Ca<sub>2</sub>Rh<sub>4</sub>AuSb<sub>3</sub> (P-4m2, tetragonal)
functional: DFT-r2SCAN
electrons per atom (filled shells, Rh 4d): 8.6
band centre from the Fermi level (filled shells, Rh 4d): -2.51 eV
electrons per atom (filled shells, Au 5d): 9.7
band centre from the Fermi level (filled shells, Au 5d): -4.68 eV
electrons per atom (filled shells, Sb 5s): 1.6
band centre from the Fermi level (filled shells, Sb 5s): -10.29 eV

Mn(NH<sub>3</sub>)<sub>2</sub>F<sub>2</sub> (C2/m, monoclinic)
functional: r²SCAN+U+rVV10
energy of formation: -1.10 eV/atom

Co4Ni5 (I4/mmm)
functional: DFT-r2SCAN
mean Bader basin volume (Co): 10.4 Å³
mean Bader basin volume (Ni): 10.8 Å³

V3Cr5 (P4/mmm)
functional: DFT-r2SCAN
computed band gap: 0.00 eV